{"formula": "NiAs-type CrSb", "sg": "P63/mmc", "case": "(11-20) surface, 6.0 Å film", "xc": "DFT (LDA)", "remark": "doubtful: it includes the strain energy of another functional's geometry", "γ_surf [J/m²]": 1.38}
{"formula": "rhombohedral ordered Hf0.75Ti0.25C", "sg": "R-3m", "case": "nitrogen dopant on a carbon site (N_{C}) (next to 3 Hf and 3 Ti), 1 in 16", "xc": "DFT-PBE", "near-Fermi-level density of states (DOS, window half-width ≈ 0.4 eV) [states/eV per atom]": 0.164}
{"formula": "hexagonal ordered AlSe0.5S0.5", "sg": "P-6m2", "case": "phosphorus dopant on a selenium site (P_{Se}), under -2.25% of biaxial strain in the (0001) plane, 1 in 8", "xc": "PBEsol0", "calculated highest occupied to lowest unoccupied eigenvalue gap [eV]": 0.000}
{"formula": "Sc2MgZnAl2O8", "sg": "Imm2", "xc": "DFT-PBEsol", "remark": "doubtful: it includes the strain energy of another functional's geometry", "energy of mixing ΔE_mix (reference states: ScZnAlO4 and ScMgAlO4, both in space group Imma) [meV per atom]": -1.408}
{"formula": "trigonal MoWTaP3", "sg": "P3m1", "xc": "DFT-PBEsol", "lattice parameter along the a axis [Å]": 3.231, "cell parameter along the c axis [Å]": 9.687, "mass density [g/cc]": 10.50, "mean NN distance [Å]": 2.456, "separation of the closest pair of atoms [Å]": 2.440}
{"formula": "α-molybdenum diboride(11-20) surface", "case": "6.0 Å film", "xc": "DFT-r2SCAN", "vacuum work function [eV]": 5.33}
{"formula": "rhombohedral TaZrB2", "sg": "R-3m", "xc": "PET-MAD-S 1.6 (machine-learned potential)", "K0 [GPa]": 176}
{"formula": "monoclinic GaInAl4Y2N8", "sg": "C2/m", "xc": "DFT-r2SCAN", "directional harmonic mean hole mass ⟨1/mh*⟩⁻¹ [m_0]": 0.547}
{"formula": "β-tin elemental silicon(001) surface", "case": "6.6 Å film", "xc": "DFT (LDA)", "remark": "doubtful: it includes the strain energy of another functional's geometry", "γ_surf [J/m²]": 1.18, "observed": "Si (Fd-3m): surface energy = 1.23 J/m² ({111} implied)"}
{"formula": "monoclinic WVSi4", "sg": "C2/m", "xc": "DFT-PBE", "volume per atom [Å³/atom]": 13.3}
{"formula": "monoclinic Al3In2As4Sb", "sg": "Cm", "case": "neutral antisite aluminum on the arsenic sublattice (Al_{As}) (site 3 of 4), 30-atom cell, from the pure elements", "xc": "PBE+D4", "remark": "doubtful: it includes the strain energy of another functional's geometry", "energy of formation [eV]": 2.47}
{"formula": "rhombohedral Al2GaB2N5", "sg": "R3m", "case": "silicon dopant on a boron site (Si_{B}) (site 2 of 2), 12.5% Si", "xc": "DFT-PBEsol", "lattice parameter along the a axis [Å]": 2.939, "cell parameter along the c axis [Å]": 36.13, "average distance from the impurity site to its closest neighbour [Å]": 1.755, "change in cell volume per atom [%]": 2.029}
{"formula": "fluorite cadmium difluoride(111) surface", "sg": "Fm-3m", "case": "6.3 Å film", "xc": "DFT-PBE", "mean NN distance [Å]": 2.374, "film thickness t from the outermost nuclear positions [Å]": 4.769, "separation of the closest pair of atoms [Å]": 2.372}
{"formula": "B3 magnesium selenide", "case": "iodine dopant on a selenium site (I_{Se}), 12.5% I", "xc": "DFT-r2SCAN", "lattice parameter along the a axis [Å]": 6.026, "mean distance between the dopant and its 4 nearest neighbours [Å]": 3.097, "change in cell volume per atom [%]": 4.484}
{"formula": "monoclinic Zn3Hg2PbSe6", "sg": "Cm", "xc": "rev-vdW-DF2", "calculated band gap [eV]": 0.95}
{"formula": "monoclinic Sc3Li2NaN3Cl3(010) surface", "sg": "Cm", "case": "5.0 Å film", "xc": "DFT-r2SCAN", "γ_surf [J/m²]": 1.00}